Relaxed structures from a DFT study of these cases:
- tetrakis(tert-butoxo)hafnium adsorbed on TiN(111), with a full layer of O in the places of the next N, and H on one O in three
- the reaction O-H* + Hf(OtBu)4 → O-Hf(OtBu)3* + tBuOH (Hf(OtBu)4 = tetrakis(tert-butoxo)hafnium) on TiN(111), with a full layer of O in the places of the next N, and H on one O in three

They can include metastable forms and reference structures, such as a clean host or a free molecule. Learned potentials proposed many of the starting structures, and made any amorphous part.

A slab (C16H43HfN63O46Ti84), relaxed in r2SCAN+rVV10 with the first 84 atoms held:
253
Lattice="13.6884 0 0 -6.8442 11.8545 0 0 0 32.5" pbc="T T F"
O 4.563 0 6
O 1.63 0.564 6
O 12.385 1.129 6
O 9.452 1.694 6
O 6.518 2.258 6
O 3.585 2.822 6
O 0.652 3.387 6
O -2.281 3.952 6
O 8.474 4.516 6
O 5.541 5.08 6
O 2.607 5.645 6
O -0.326 6.21 6
O -3.259 6.774 6
O 7.496 7.338 6
O 4.563 7.903 6
O 1.63 8.468 6
O -1.304 9.032 6
O -4.237 9.596 6
O 6.518 10.161 6
O 3.585 10.726 6
O 0.652 11.29 6
Ti 9.126 0 6.95
Ti 6.192 0.564 6.95
Ti 3.259 1.129 6.95
Ti 0.326 1.694 6.95
Ti 11.081 2.258 6.95
Ti 8.148 2.822 6.95
Ti 5.215 3.387 6.95
Ti 2.281 3.952 6.95
Ti -0.652 4.516 6.95
Ti 10.103 5.08 6.95
Ti 7.17 5.645 6.95
Ti 4.237 6.21 6.95
Ti 1.304 6.774 6.95
Ti -1.63 7.338 6.95
Ti -4.563 7.903 6.95
Ti 6.192 8.468 6.95
Ti 3.259 9.032 6.95
Ti 0.326 9.596 6.95
Ti -2.607 10.161 6.95
Ti -5.541 10.726 6.95
Ti 5.215 11.29 6.95
N 0 0 8.17
N 10.755 0.564 8.17
N 7.822 1.129 8.17
N 4.889 1.694 8.17
N 1.956 2.258 8.17
N -0.978 2.822 8.17
N 9.778 3.387 8.17
N 6.844 3.952 8.17
N 3.911 4.516 8.17
N 0.978 5.08 8.17
N -1.956 5.645 8.17
N 8.8 6.21 8.17
N 5.866 6.774 8.17
N 2.933 7.338 8.17
N 0 7.903 8.17
N -2.933 8.468 8.17
N 7.822 9.032 8.17
N 4.889 9.596 8.17
N 1.956 10.161 8.17
N -0.978 10.726 8.17
N -3.911 11.29 8.17
Ti 4.563 0 9.389
Ti 1.63 0.564 9.389
Ti 12.385 1.129 9.389
Ti 9.452 1.694 9.389
Ti 6.518 2.258 9.389
Ti 3.585 2.822 9.389
Ti 0.652 3.387 9.389
Ti -2.281 3.952 9.389
Ti 8.474 4.516 9.389
Ti 5.541 5.08 9.389
Ti 2.607 5.645 9.389
Ti -0.326 6.21 9.389
Ti -3.259 6.774 9.389
Ti 7.496 7.338 9.389
Ti 4.563 7.903 9.389
Ti 1.63 8.468 9.389
Ti -1.304 9.032 9.389
Ti -4.237 9.596 9.389
Ti 6.518 10.161 9.389
Ti 3.585 10.726 9.389
Ti 0.652 11.29 9.389
N 9.123 0.001 10.615
N 6.198 0.567 10.612
N 3.258 1.127 10.611
N 0.321 1.698 10.612
N 11.083 2.259 10.613
N 8.147 2.821 10.613
N 5.212 3.393 10.613
N 2.285 3.954 10.61
N -0.651 4.514 10.615
N 10.101 5.083 10.613
N 7.171 5.648 10.615
N 4.236 6.208 10.613
N 1.302 6.777 10.613
N -1.624 7.339 10.613
N 9.124 7.898 10.613
N 6.188 8.471 10.61
N 3.261 9.033 10.613
N 0.325 9.593 10.61
N -2.61 10.164 10.611
N -5.538 10.727 10.611
N 5.212 11.286 10.613
Ti 13.685 0.001 11.832
Ti 10.756 0.571 11.832
Ti 4.891 1.698 11.831
Ti 1.954 2.261 11.831
Ti 9.778 3.388 11.836
Ti 6.849 3.948 11.832
Ti 0.982 5.083 11.838
Ti -1.962 5.644 11.831
Ti 5.863 6.778 11.838
Ti 2.933 7.339 11.826
Ti -2.932 8.466 11.831
Ti 7.82 9.03 11.831
Ti 1.954 10.157 11.838
Ti -0.975 10.726 11.831
Ti -3.911 11.292 11.843
Ti 7.826 1.132 11.85
Ti -0.982 2.827 11.85
Ti 3.91 4.526 11.858
Ti 8.798 6.206 11.85
Ti 0.007 7.901 11.858
Ti 4.882 9.593 11.858
N 1.638 0.558 13.059
N 12.383 1.134 13.071
N 9.438 1.687 13.073
N 6.522 2.258 13.071
N 3.588 2.839 13.062
N 0.642 3.387 13.067
N -2.268 3.944 13.074
N 8.474 4.533 13.073
N 5.531 5.079 13.066
N 2.616 5.643 13.064
N -0.323 6.22 13.066
N -3.262 6.771 13.071
N 7.501 7.331 13.067
N 4.561 7.913 13.064
N 1.623 8.462 13.064
N -1.292 9.023 13.063
N -4.235 9.609 13.058
N 6.504 10.157 13.063
N 3.591 10.719 13.066
N 0.656 11.3 13.067
N -2.292 11.851 13.058
Ti 6.12 0.54 14.237
Ti 3.273 1.208 14.236
Ti 0.385 1.646 14.238
Ti 4.243 6.275 14.243
Ti 1.356 6.738 14.243
Ti -4.55 7.98 14.237
Ti 3.2 9.007 14.243
Ti -2.548 10.111 14.237
Ti -5.615 10.701 14.237
Ti 11.001 2.228 14.25
Ti 8.16 2.908 14.25
Ti 5.259 3.35 14.266
Ti 2.222 3.933 14.254
Ti -0.62 4.603 14.258
Ti 10.17 5.029 14.251
Ti 7.08 5.632 14.259
Ti -1.686 7.321 14.267
Ti 6.239 8.428 14.255
Ti 0.338 9.66 14.254
Ti 5.226 11.349 14.267
Ti 2.339 11.785 14.259
O 0.008 0.008 15.252
O 10.755 0.56 15.274
O 4.89 1.684 15.251
O 1.955 2.258 15.262
O 9.777 3.388 15.271
O 6.839 3.956 15.273
O 3.902 4.545 15.327
O 0.989 5.081 15.275
O -1.95 5.649 15.273
O 5.862 6.785 15.276
O 0.029 7.898 15.327
O -2.943 8.472 15.251
O 7.824 9.033 15.262
O 4.869 9.575 15.328
O 1.949 10.153 15.276
O -0.978 10.728 15.262
O 7.821 1.129 15.381
O -0.976 2.823 15.381
O 8.8 6.212 15.381
O -3.911 11.291 15.374
O 2.933 7.339 15.502
H 7.818 1.132 16.343
H -0.976 2.825 16.343
H 3.792 4.845 16.306
H 8.803 6.214 16.343
H 0.344 7.844 16.306
H 4.665 9.33 16.306
H -3.912 11.292 16.337
H 3.349 2.722 17.062
H -1.271 9.288 17.063
H 6.724 10.006 17.063
H 5.039 3.182 17.351
H -1.719 7.594 17.351
H 5.481 11.24 17.352
O 3.546 5.418 17.653
O 0.965 7.769 17.653
O 4.291 8.829 17.653
C 4.066 3.032 17.819
Hf 2.934 7.339 17.829
C -1.362 8.512 17.82
C 6.097 10.472 17.821
H 1.559 3.764 18.254
H 6.717 7.934 18.255
H 0.526 10.317 18.255
H 4.166 2.218 18.542
H -2.117 8.833 18.542
H 6.753 10.966 18.543
C 3.612 4.279 18.562
C -0.054 8.281 18.562
C 5.244 9.455 18.563
C 2.201 4.051 19.09
H 5.639 4.649 19.143
H -0.747 6.339 19.141
C 6.148 8.347 19.091
C 0.453 9.617 19.091
H 3.911 11.026 19.145
H 1.796 4.953 19.541
H 5.568 7.545 19.542
H 1.438 9.516 19.542
C 4.657 4.594 19.619
C -0.305 7.217 19.618
C 4.449 10.203 19.621
H 2.181 3.251 19.835
O 2.934 7.338 19.808
H 6.85 8.73 19.836
H -0.23 10.033 19.836
H 4.451 5.547 20.09
H 0.623 6.919 20.09
H 3.727 9.548 20.091
H 4.688 3.814 20.384
H -0.996 7.579 20.383
H 5.109 10.619 20.385
C 2.934 7.338 21.259
H 2.98 5.167 21.52
H 1.348 5.844 21.512
H 5.019 6.711 21.512
H 1.03 8.383 21.52
H 4.79 8.463 21.521
H 2.433 9.457 21.513
C 2.378 6.021 21.817
C 4.351 7.515 21.818
C 2.071 8.476 21.818
H 2.391 6.078 22.907
H 4.295 7.498 22.908
H 2.113 8.436 22.908

A slab (C16H43HfN63O46Ti84), relaxed in r2SCAN+rVV10 with the first 84 atoms held:
253
Lattice="13.6884 0 0 -6.8442 11.8545 0 0 0 32.5" pbc="T T F"
O 4.563 0 6
O 1.63 0.564 6
O 12.385 1.129 6
O 9.452 1.694 6
O 6.518 2.258 6
O 3.585 2.822 6
O 0.652 3.387 6
O -2.281 3.952 6
O 8.474 4.516 6
O 5.541 5.08 6
O 2.607 5.645 6
O -0.326 6.21 6
O -3.259 6.774 6
O 7.496 7.338 6
O 4.563 7.903 6
O 1.63 8.468 6
O -1.304 9.032 6
O -4.237 9.596 6
O 6.518 10.161 6
O 3.585 10.726 6
O 0.652 11.29 6
Ti 9.126 0 6.95
Ti 6.192 0.564 6.95
Ti 3.259 1.129 6.95
Ti 0.326 1.694 6.95
Ti 11.081 2.258 6.95
Ti 8.148 2.822 6.95
Ti 5.215 3.387 6.95
Ti 2.281 3.952 6.95
Ti -0.652 4.516 6.95
Ti 10.103 5.08 6.95
Ti 7.17 5.645 6.95
Ti 4.237 6.21 6.95
Ti 1.304 6.774 6.95
Ti -1.63 7.338 6.95
Ti -4.563 7.903 6.95
Ti 6.192 8.468 6.95
Ti 3.259 9.032 6.95
Ti 0.326 9.596 6.95
Ti -2.607 10.161 6.95
Ti -5.541 10.726 6.95
Ti 5.215 11.29 6.95
N 0 0 8.17
N 10.755 0.564 8.17
N 7.822 1.129 8.17
N 4.889 1.694 8.17
N 1.956 2.258 8.17
N -0.978 2.822 8.17
N 9.778 3.387 8.17
N 6.844 3.952 8.17
N 3.911 4.516 8.17
N 0.978 5.08 8.17
N -1.956 5.645 8.17
N 8.8 6.21 8.17
N 5.866 6.774 8.17
N 2.933 7.338 8.17
N 0 7.903 8.17
N -2.933 8.468 8.17
N 7.822 9.032 8.17
N 4.889 9.596 8.17
N 1.956 10.161 8.17
N -0.978 10.726 8.17
N -3.911 11.29 8.17
Ti 4.563 0 9.389
Ti 1.63 0.564 9.389
Ti 12.385 1.129 9.389
Ti 9.452 1.694 9.389
Ti 6.518 2.258 9.389
Ti 3.585 2.822 9.389
Ti 0.652 3.387 9.389
Ti -2.281 3.952 9.389
Ti 8.474 4.516 9.389
Ti 5.541 5.08 9.389
Ti 2.607 5.645 9.389
Ti -0.326 6.21 9.389
Ti -3.259 6.774 9.389
Ti 7.496 7.338 9.389
Ti 4.563 7.903 9.389
Ti 1.63 8.468 9.389
Ti -1.304 9.032 9.389
Ti -4.237 9.596 9.389
Ti 6.518 10.161 9.389
Ti 3.585 10.726 9.389
Ti 0.652 11.29 9.389
N 9.126 0.003 10.61
N 6.196 0.564 10.611
N 3.256 1.125 10.611
N 0.323 1.695 10.614
N 11.085 2.258 10.614
N 8.148 2.821 10.609
N 5.211 3.386 10.611
N 2.286 3.953 10.613
N -0.652 4.511 10.612
N 10.097 5.085 10.611
N 7.17 5.646 10.613
N 4.233 6.209 10.615
N 1.302 6.777 10.611
N -1.627 7.339 10.608
N -4.562 7.904 10.612
N 6.193 8.471 10.615
N 3.263 9.036 10.617
N 0.326 9.595 10.612
N -2.611 10.166 10.615
N -5.537 10.728 10.615
N 5.215 11.285 10.616
Ti 0.001 -0.001 11.84
Ti 10.759 0.558 11.838
Ti 7.823 1.128 11.847
Ti 4.882 1.683 11.836
Ti 1.953 2.259 11.838
Ti 9.777 3.393 11.831
Ti 6.843 3.957 11.828
Ti 3.92 4.512 11.844
Ti 0.982 5.079 11.829
Ti -1.964 5.641 11.826
Ti 8.795 6.22 11.837
Ti 5.862 6.776 11.839
Ti 2.933 7.338 11.838
Ti -2.933 8.47 11.835
Ti 7.821 9.035 11.841
Ti 1.954 10.169 11.84
Ti -0.98 10.727 11.822
Ti -0.978 2.823 11.853
Ti -0.002 7.911 11.854
Ti 4.894 9.591 11.851
Ti -3.904 11.291 11.86
N 6.527 2.258 13.046
N 1.644 0.555 13.075
N 12.389 1.141 13.071
N 9.441 1.688 13.06
N 3.584 2.837 13.064
N 0.64 3.382 13.066
N -2.275 3.943 13.062
N 8.474 4.52 13.065
N 5.523 5.08 13.066
N 2.604 5.647 13.075
N -0.32 6.218 13.053
N -3.268 6.772 13.063
N 7.509 7.331 13.071
N 4.564 7.921 13.074
N 1.625 8.456 13.056
N -1.297 9.032 13.052
N -4.231 9.61 13.068
N 6.507 10.16 13.078
N 3.583 10.729 13.077
N 0.654 11.288 13.064
N -2.28 11.85 13.07
Ti 6.184 0.585 14.216
Ti 11.002 2.236 14.246
Ti 5.268 3.333 14.236
Ti 2.203 3.934 14.243
Ti -0.641 4.593 14.233
Ti 10.161 5.03 14.239
Ti 7.094 5.613 14.238
Ti -1.658 7.327 14.246
Ti 3.18 9.025 14.248
Ti 0.361 9.592 14.235
Ti -2.568 10.113 14.219
Ti 3.284 1.213 14.252
Ti 0.389 1.641 14.254
Ti 8.157 2.838 14.278
Ti 4.247 6.297 14.25
Ti 1.315 6.765 14.308
Ti -4.531 7.984 14.254
Ti 6.257 8.414 14.255
Ti -5.615 10.703 14.263
Ti 5.223 11.371 14.253
Ti 2.293 11.847 14.293
O 0 0.002 15.281
O 10.749 0.566 15.272
O 7.811 1.145 15.298
O 4.893 1.688 15.258
O 1.962 2.261 15.273
O 9.772 3.397 15.266
O 6.848 3.947 15.262
O 0.974 5.082 15.267
O -1.961 5.649 15.258
O 5.866 6.769 15.27
O 2.925 7.342 15.272
O -0.017 7.899 15.293
O -2.921 8.469 15.266
O 7.831 9.029 15.276
O 1.94 10.173 15.29
O -0.979 2.827 15.381
O 3.909 4.518 15.378
O 8.796 6.208 15.381
O 4.885 9.597 15.39
O -3.878 11.294 15.378
O -0.928 10.715 15.502
H -0.981 2.828 16.343
H 3.898 4.512 16.341
H 8.767 6.198 16.343
H -3.748 11.262 16.337
H 4.864 9.594 16.353
H 7.181 1.165 16.646
H -0.55 8.173 16.619
H -0.629 5.856 17.123
H 5.712 3.52 17.192
H 8.072 3.236 17.289
H -2.896 6.835 17.262
H 2.346 8.834 17.357
H 2.837 11.386 17.379
O 6.654 0.948 17.503
O -0.928 8.549 17.507
Hf -0.784 10.708 17.532
H -5.335 10.942 17.473
H -4.556 9.426 17.934
H 2.644 1.198 18.033
H 4.58 2.419 18.002
H 0.707 6.551 18.048
C 5.498 2.991 18.121
C -0.345 6.269 18.089
O -2.564 11.01 18.226
C 7.979 2.822 18.293
C -2.693 7.103 18.299
C -4.902 10.388 18.31
C 2.522 8.849 18.434
C 6.666 2.072 18.452
H 8.836 2.178 18.484
C -1.222 7.458 18.451
C 2.97 11.301 18.458
H -3.322 7.947 18.58
H 3.586 8.672 18.618
O 0.738 10.445 18.689
H 4.026 11.101 18.663
H -0.468 5.493 18.848
H 9.562 0.401 18.92
H 5.369 3.722 18.923
H -2.935 6.254 18.943
H 1.97 8.025 18.887
C 2.708 0.786 19.044
H 8.002 3.65 19.006
H -5.712 10.211 19.021
C 2.097 10.188 19.03
C -3.771 11.161 18.994
H 1.731 0.905 19.517
H 3.438 1.358 19.616
C 6.534 1.473 19.841
H 5.612 0.894 19.927
C -0.914 7.955 19.851
H 0.155 8.098 19.988
H 7.373 0.814 20.059
H -1.411 8.904 20.053
H -3.418 9.536 20.384
C -3.533 10.62 20.399
H 6.503 2.272 20.584
H -1.268 7.223 20.579
C 2.213 10.162 20.552
H -2.635 11.063 20.835
H 3.244 9.96 20.85
H 1.574 9.387 20.979
H -4.382 10.861 21.041
H 1.916 11.122 20.977

A slab (C16H43HfN63O46Ti84), relaxed in r2SCAN+rVV10 with the first 84 atoms held:
253
Lattice="13.6884 0 0 -6.8442 11.8545 0 0 0 32.5" pbc="T T F"
O 4.563 0 6
O 1.63 0.564 6
O 12.385 1.129 6
O 9.452 1.694 6
O 6.518 2.258 6
O 3.585 2.822 6
O 0.652 3.387 6
O -2.281 3.952 6
O 8.474 4.516 6
O 5.541 5.08 6
O 2.607 5.645 6
O -0.326 6.21 6
O -3.259 6.774 6
O 7.496 7.338 6
O 4.563 7.903 6
O 1.63 8.468 6
O -1.304 9.032 6
O -4.237 9.596 6
O 6.518 10.161 6
O 3.585 10.726 6
O 0.652 11.29 6
Ti 9.126 0 6.95
Ti 6.192 0.564 6.95
Ti 3.259 1.129 6.95
Ti 0.326 1.694 6.95
Ti 11.081 2.258 6.95
Ti 8.148 2.822 6.95
Ti 5.215 3.387 6.95
Ti 2.281 3.952 6.95
Ti -0.652 4.516 6.95
Ti 10.103 5.08 6.95
Ti 7.17 5.645 6.95
Ti 4.237 6.21 6.95
Ti 1.304 6.774 6.95
Ti -1.63 7.338 6.95
Ti -4.563 7.903 6.95
Ti 6.192 8.468 6.95
Ti 3.259 9.032 6.95
Ti 0.326 9.596 6.95
Ti -2.607 10.161 6.95
Ti -5.541 10.726 6.95
Ti 5.215 11.29 6.95
N 0 0 8.17
N 10.755 0.564 8.17
N 7.822 1.129 8.17
N 4.889 1.694 8.17
N 1.956 2.258 8.17
N -0.978 2.822 8.17
N 9.778 3.387 8.17
N 6.844 3.952 8.17
N 3.911 4.516 8.17
N 0.978 5.08 8.17
N -1.956 5.645 8.17
N 8.8 6.21 8.17
N 5.866 6.774 8.17
N 2.933 7.338 8.17
N 0 7.903 8.17
N -2.933 8.468 8.17
N 7.822 9.032 8.17
N 4.889 9.596 8.17
N 1.956 10.161 8.17
N -0.978 10.726 8.17
N -3.911 11.29 8.17
Ti 4.563 0 9.389
Ti 1.63 0.564 9.389
Ti 12.385 1.129 9.389
Ti 9.452 1.694 9.389
Ti 6.518 2.258 9.389
Ti 3.585 2.822 9.389
Ti 0.652 3.387 9.389
Ti -2.281 3.952 9.389
Ti 8.474 4.516 9.389
Ti 5.541 5.08 9.389
Ti 2.607 5.645 9.389
Ti -0.326 6.21 9.389
Ti -3.259 6.774 9.389
Ti 7.496 7.338 9.389
Ti 4.563 7.903 9.389
Ti 1.63 8.468 9.389
Ti -1.304 9.032 9.389
Ti -4.237 9.596 9.389
Ti 6.518 10.161 9.389
Ti 3.585 10.726 9.389
Ti 0.652 11.29 9.389
N 9.123 0.003 10.614
N 6.196 0.567 10.615
N 3.259 1.126 10.613
N 0.323 1.698 10.612
N 11.085 2.261 10.613
N 8.146 2.819 10.613
N 5.212 3.391 10.611
N 2.285 3.953 10.611
N -0.652 4.512 10.613
N 10.1 5.083 10.613
N 7.174 5.646 10.611
N 4.236 6.206 10.614
N 1.3 6.777 10.61
N -1.627 7.341 10.613
N 9.125 7.899 10.613
N 6.189 8.471 10.613
N 3.263 9.034 10.611
N 0.325 9.594 10.612
N -2.61 10.165 10.612
N -5.537 10.728 10.611
N 5.214 11.288 10.614
Ti 0.001 0.002 11.835
Ti 10.755 0.566 11.836
Ti 4.889 1.698 11.836
Ti 1.955 2.261 11.835
Ti -0.98 2.823 11.85
Ti 9.777 3.388 11.835
Ti 6.842 3.953 11.836
Ti 0.978 5.081 11.833
Ti -1.956 5.646 11.835
Ti 5.868 6.775 11.832
Ti 2.934 7.339 11.83
Ti -0.001 7.904 11.85
Ti -2.933 8.47 11.834
Ti 7.822 9.033 11.833
Ti 4.889 9.6 11.85
Ti 1.956 10.162 11.834
Ti -0.979 10.727 11.833
Ti 7.823 1.13 11.85
Ti 3.91 4.516 11.852
Ti 8.798 6.211 11.851
Ti -3.911 11.291 11.851
N 1.639 0.557 13.066
N 12.388 1.142 13.068
N 9.439 1.691 13.069
N 6.524 2.255 13.07
N 3.587 2.838 13.071
N 0.642 3.386 13.069
N -2.272 3.944 13.068
N 8.476 4.528 13.067
N 5.528 5.076 13.067
N 2.617 5.636 13.064
N -0.326 6.222 13.065
N -3.271 6.771 13.068
N 7.506 7.333 13.066
N 4.565 7.914 13.063
N 1.617 8.467 13.064
N -1.293 9.023 13.068
N -4.236 9.61 13.068
N 6.506 10.158 13.068
N 3.596 10.718 13.067
N 0.654 11.302 13.066
N -2.293 11.852 13.065
Ti 6.115 0.542 14.246
Ti 3.274 1.206 14.243
Ti 0.388 1.642 14.249
Ti 8.161 2.902 14.25
Ti -0.637 4.598 14.25
Ti 10.163 5.028 14.25
Ti 7.095 5.623 14.244
Ti 4.251 6.28 14.244
Ti 1.361 6.725 14.236
Ti -4.547 7.984 14.249
Ti 6.254 8.414 14.249
Ti 3.182 9.006 14.246
Ti 0.34 9.678 14.25
Ti -2.547 10.109 14.25
Ti 2.344 11.802 14.248
Ti 11.004 2.233 14.251
Ti 5.268 3.342 14.264
Ti 2.212 3.93 14.261
Ti -1.707 7.312 14.251
Ti -5.619 10.701 14.251
Ti 5.23 11.371 14.252
O 0.001 0.003 15.271
O 10.754 0.566 15.272
O 4.89 1.693 15.272
O 1.955 2.26 15.266
O 9.776 3.388 15.275
O 6.844 3.954 15.272
O 0.977 5.085 15.265
O -1.956 5.645 15.27
O 5.867 6.774 15.266
O 2.933 7.34 15.254
O -2.933 8.47 15.27
O 7.82 9.034 15.269
O 1.957 10.159 15.268
O -0.976 10.728 15.266
O 7.821 1.121 15.37
O -0.976 2.823 15.383
O 3.905 4.531 15.411
O 8.799 6.215 15.372
O 0.004 7.901 15.381
O 4.888 9.592 15.382
O -3.912 11.289 15.37
H 7.823 1.13 16.334
H -0.962 2.817 16.345
H 8.779 6.196 16.336
H 0.025 7.881 16.343
H 4.884 9.571 16.345
H -3.906 11.307 16.334
H 3.883 4.583 16.381
H 1.977 6.224 17.235
H 4.408 7.154 17.231
H 4.745 0.369 17.299
H 2.297 1.257 17.403
H 7.126 2.659 17.47
H 7.422 5.127 17.57
H 8.864 2.426 17.775
H 9.163 4.941 17.933
H -2.619 10.714 18.095
C 7.883 2.528 18.248
H -5.055 11.6 18.213
C 1.91 6.523 18.28
C 4.271 7.412 18.28
H 1.515 7.543 18.329
H 3.902 8.441 18.344
C -2.277 11.741 18.261
C 2.204 0.748 18.365
C 8.161 5.015 18.368
H 7.659 1.625 18.823
O 3.779 5.125 18.785
H 1.215 5.853 18.79
H 5.24 7.355 18.781
H -1.324 11.689 18.792
C 3.282 6.457 18.942
H 1.489 1.312 18.968
H 8.118 5.889 19.021
C 3.555 0.688 19.074
O 4.042 2.013 19.182
C 7.85 3.749 19.164
O 6.546 3.871 19.69
Hf 4.637 3.711 19.835
H 9.848 3.49 19.967
C 8.821 3.588 20.328
C 3.158 6.782 20.428
H -3.822 10.94 20.434
C 3.401 0.109 20.476
H 2.761 7.79 20.567
H 8.569 2.696 20.905
H 2.49 6.074 20.922
H 4.134 6.73 20.919
H 4.365 0.101 20.989
H 8.764 4.455 20.987
H 2.704 0.714 21.059
O 4.204 3.87 21.695
H 6.578 4.136 22.809
H 5.689 5.659 22.972
H 5.374 1.94 23.076
C 4.451 3.892 23.091
C 5.762 4.632 23.338
H 3.625 1.913 23.351
H 3.215 5.636 23.396
H 2.349 4.098 23.536
C 4.548 2.449 23.577
C 3.286 4.61 23.762
H 6 4.661 24.403
H 4.719 2.41 24.654
H 3.417 4.636 24.845
